We ran r2SCAN+D3(BJ) on ordered AlTe0.5Se0.5 (space group P-6m2) and found that its wavenumber of the lowest-lying optical phonon at the Brillouin zone centre (negative if imaginary) is 19.43 cm^-1.